formula & space group & theory & result \\
\hline
Ag$_3$VSe$_2$S$_2$ & Cmm2 & r2SCAN+rVV10 & mean Bader basin volume (Ag) 22.7 Å³; mean Bader basin volume (V) 10.3 Å³; mean Bader basin volume (Se) 34.5 Å³; mean Bader basin volume (S) 29.3 Å³ \\
Y4Ag3In & R-3m & r²SCAN & plasma frequency 3.73 eV; rms Fermi velocity 4.22 ×10⁵ m/s; resistivity times mean free path 16.1 ×10⁻¹⁶ Ω m²; lowest plasma frequency 3.71 eV; highest plasma frequency 3.76 eV; resistivity times mean free path along best axis 16.0 ×10⁻¹⁶ Ω m² \\
WPd2Au & P4/mmm & r²SCAN & colour CIELAB (L*) 78; colour CIELAB (a*) 7; colour CIELAB (b*) -1; colour CIELAB (C*) 7 \\
Ti$_3$Ta$_4$W$_2$ & P$\bar{1}$ & r²SCAN & states at the Fermi level per eV per atom of its element (Ti 3d) 1.33; states at the Fermi level per eV per atom of its element (Ta 5d) 0.79; states at the Fermi level per eV per atom of its element (W 5d) 0.58 \\
SrNiIrAs$_2$ & I$\bar{4}$m2 & r²SCAN & bulk modulus 84 GPa \\
Pt2RhO6 & C2/m & r2SCAN+rVV10 & nearest neighbours (Pt–O) 2.00 Å; nearest neighbours (Rh–O) 2.00 Å \\
Cs2RbPdO2 & Pnnm & r2SCAN+rVV10 & computed least direct gap 0.34 eV \\
La$_2$Rh$_4$In$_3$ & Cmce & r²SCAN & electrons per atom (filled shells, La 5d) 2.1; band centre from the Fermi level (filled shells, La 5d) -2.62 eV; electrons per atom (filled shells, La 4f) 0.2; band centre from the Fermi level (filled shells, La 4f) -1.81 eV; electrons per atom (filled shells, Rh 4d) 8.4; band centre from the Fermi level (filled shells, Rh 4d) -2.21 eV \\
Tb$_4$ZrAl$_{15}$ & R$\bar{3}$m & r²SCAN & bulk modulus 86 GPa \\
CaSnTe$_2$ & P4/mmm & r2SCAN+rVV10 & hole mass (in the ab plane) 0.053 m_e; hole mass (along c) 0.071 m_e \\
Sc$_3$Pd$_4$Ag & R$\bar{3}$m & r²SCAN & colour CIELAB (L*) 68; colour CIELAB (a*) 3; colour CIELAB (b*) 7; colour CIELAB (C*) 8 \\
C$_{22}$H$_{28}$Cd$_3$N$_2$O$_{14}$P$_2$ & P$\bar{1}$ & r2SCAN+rVV10 & elastic constant (C45) 3.5 GPa; elastic constant (C46) -5.9 GPa; elastic constant (C56) -9.4 GPa \\
Ba$_3$PaO$_6$ & R$\bar{3}$ & r²SCAN & electrons per atom (filled shells, Ba 5p) 5.9; band centre from the Fermi level (filled shells, Ba 5p) -10.52 eV; electrons per atom (filled shells, Pa 6d) 1.7; band centre from the Fermi level (filled shells, Pa 6d) -2.42 eV; electrons per atom (filled shells, Pa 5f) 1.6; band centre from the Fermi level (filled shells, Pa 5f) -1.33 eV \\
Pb$_4$ScTa$_3$O$_{13}$ & R3m & r²SCAN & quadrupole coupling size (Ta) 1341 MHz; highest NQR line (Ta) 277 MHz \\
Li6MgPb2 & P-3m1 & r²SCAN & resistivity times mean free path along worst axis 45.2 ×10⁻¹⁶ Ω m² \\
Au2GeTe2 & P21/c & r2SCAN+rVV10 & shear modulus 7.1 GPa; Young's modulus 19.7 GPa; Poisson ratio 0.39; density 8.36 g/cm³; hydrostatic bulk modulus 26.5 GPa; universal anisotropy index 4.5 \\
Pd4Cu5Sb & P-1 & r²SCAN & mean Bader charge (Pd) -0.34 e; mean Bader charge (Cu) 0.17 e; mean Bader charge (Sb) 0.52 e \\
La3MgP2N6 & P-3m1 & r²SCAN & field gradient Vzz (N) 3.06 ×10²¹ V/m²; field gradient's asymmetry (N) 0.20; quadrupole coupling size (N) 1.51 MHz; highest NQR line (N) 1.21 MHz \\
K$_2$BaSnTe$_4$ & I$\bar{4}$2m & r2SCAN+rVV10 & electrons per atom (filled shells, Sn 5p) 2.3; electrons per atom (filled shells, Te 5s) 1.8; band centre from the valence band top (filled shells, Te 5s) -10.11 eV; electrons per atom (filled shells, Te 5p) 4.9; band centre from the valence band top (filled shells, Te 5p) -1.41 eV \\
Th$_2$AmO$_6$ & P$\bar{3}$m1 & r2SCAN shifted to the HSE06 gap & refractive index at long wavelengths 2.12; electronic permittivity 4.51; refractive index at 589 nm 2.18; birefringence at long wavelengths 0.040; birefringence at 589 nm 0.039; onset of direct absorption at 1 per μm 2.65 eV \\
Sr$_6$Os$_2$ON$_6$ & R$\bar{3}$ & r²SCAN & volume 18.4 Å³ per atom \\
BaSrHfO$_4$ & I4mm & r²SCAN & mean Bader basin volume (Ba) 23.5 Å³; mean Bader basin volume (Sr) 17.9 Å³; mean Bader basin volume (Hf) 9.6 Å³; mean Bader basin volume (O) 15.2 Å³ \\
Ac$_3$Nb$_2$N$_5$S$_2$ & I4/mmm & r²SCAN & field gradient Vzz (Nb) 13.8 ×10²¹ V/m²; field gradient's asymmetry (Nb) 0.00; quadrupole coupling size (Nb) 107 MHz; highest NQR line (Nb) 17.8 MHz; field gradient Vzz (S) 2.84 ×10²¹ V/m²; field gradient's asymmetry (S) 0.00 \\
CaCuO(AsO4) & P212121 & r2SCAN shifted to the HSE06 gap & computed onset above band gap 0.20 eV; onset of direct absorption at 10 per μm 2.88 eV; direct absorption at 589 nm 0.00 per μm; efficiency of an ideal solar cell 0.5 μm thick by direct absorption 10.2 % \\